First-principles data

Task: estimate the r2SCAN+rVV10 with HSE06 band edges result for 1L-SnSe2/1L-WSeTe (remark: unreliable, as it has next to no gap).
Answer: electron barrier from the lower sheet into the upper -1.52 eV

Task: estimate the r2SCAN+rVV10 with HSE06 band edges result for Pm-3m CsAu(110) on Pm-3m BaSnO3(100), fit 3.
Answer: valence offset (film less substrate) 1.62 eV and conduction offset (film less substrate) 0.109 eV

Q: What does r2SCAN+rVV10 with HSE06 band edges give for F-43m ZnSe(110) on I4mm Pb2ZrTiO6(110) [perovskite (100)], fit 2?
A: The valence offset (film less substrate) is 0.983 eV.

Q: What does r2SCAN+rVV10 give for Na(110) on top of PdCoO2(01-15), fit 3?
A: The work of separation is 1.94 J/m², the shortest distance across is 2.11 Å and the contact potential is -2.87 eV.

Q: What does DFT-HSE06 give for pyroxene-type BiGaO3?
A: The least vertical distance from the electrons' band to the next, near its edge, in HSE06, up to 5 eV is 1.45 eV.

Q: What does r2SCAN+rVV10 with HSE06 band edges give for LaGaO3(001) with a VRh3(110) overlayer (remark: this method failed a lab check: a barrier's change between two metals on one substrate)?
A: The electron barrier is 2.37 eV and the hole barrier is 3.14 eV.

Q: What does r2SCAN+rVV10 give for SrTiO3(100) on top of CaZn2P2(10-11)?
A: The work of separation is 1.17 J/m², the shortest distance across is 2.14 Å and the interface dipole is -0.148 eV.

Task: estimate the r2SCAN+rVV10 result for Pnnm Pd2B(010) on Pm-3n Cr3Si(100).
Answer: work of separation 3.71 J/m², shortest distance across 2.07 Å and contact potential 0.504 eV

Q: What does r2SCAN+rVV10 with HSE06 band edges give for C2/m TaSb2(001) on F-43m GaN(110) (remark: this method failed a lab check: a barrier's change between two metals on one substrate)?
A: The electron barrier is 0.576 eV and the hole barrier is 2.43 eV.

Task: estimate the r2SCAN+rVV10 result for Ba2ZnAs2(010) on top of BaSe(100).
Answer: work of separation 0.823 J/m², shortest distance across 3.26 Å and interface dipole -0.316 eV

Q: What does DFT-r2SCAN give for Mg2Ir5GaB2 (P4/mbm)?
A: The volume is 12.9 Å³/atom.

Q: What does r2SCAN+rVV10 give for R-3m RbLaSe2(0001) on F-43m GaAs(111)B, fit 2?
A: The work of separation is 0.581 J/m², the shortest distance across is 2.53 Å and the interface dipole is -3.71 eV.

Q: What does r2SCAN+rVV10 give for LiTl(100) on top of monoclinic ZrO2(11-1) (remark: this method failed a lab check: work of separation)?
A: The work of separation is 1.11 J/m².

Task: estimate the r2SCAN+rVV10 result for CeO2(111) on top of Cu2MgSiSe4(010).
Answer: work of separation 0.732 J/m², shortest distance across 1.94 Å and interface dipole -0.357 eV

Task: estimate the r2SCAN+rVV10 result for Ca(100) on top of BaAgP(10-10) (remark: this method failed a lab check: work of separation).
Answer: work of separation 1.22 J/m²

Task: estimate the r2SCAN+rVV10 result for NaErS2(10-14) on top of Si(110), fit 2.
Answer: work of separation 0.781 J/m², shortest distance across 2.29 Å and interface dipole -1.71 eV

Task: estimate the DFT-r2SCAN result for C4NbZr3 (Pm-3m, #221).
Answer: shear modulus 189 GPa and Young's modulus 454 GPa

Task: estimate the r2SCAN+rVV10 with HSE06 band edges result for BaAgP(11-20) with a ZrTe3(001) overlayer, fit 2 (remark: this method failed a lab check: a barrier's change between two metals on one substrate).
Answer: electron barrier 0.583 eV and hole barrier 0.152 eV

Q: What does r2SCAN+rVV10 give for Pt(100) on top of MgSc2S4(100), fit 2?
A: The shortest distance across is 2.23 Å and the interface dipole is 0.307 eV.

Q: What does r2SCAN+rVV10 with HSE06 band edges give for MoSi2(110)/BiOCl monolayer (remark: this method failed a lab check: a barrier's change between two contacts, against spectra)?
A: The electron barrier is -0.447 eV and the hole barrier is 3.98 eV.

Q: What does r2SCAN+rVV10 give for Fm-3m Pd(110) on Pmc21 ScAlN2(110) [wurtzite (10-10)] (remark: this method failed a lab check: work of separation)?
A: The work of separation is 2.74 J/m².

Task: estimate the r2SCAN+rVV10 result for I4/mmm Ba2ZnN2(001) on Pnma BaCl2(100).
Answer: work of separation 0.306 J/m², shortest distance across 3.25 Å and interface dipole -0.965 eV

Task: estimate the r2SCAN+rVV10 result for MgF2(110) on top of PbS(110), fit 3.
Answer: work of separation 0.326 J/m², shortest distance across 2.62 Å and interface dipole 0.565 eV

Task: estimate the r2SCAN+rVV10 result for Tm(10-10) on top of PrOI(001).
Answer: shortest distance across 3.02 Å and interface dipole 0.428 eV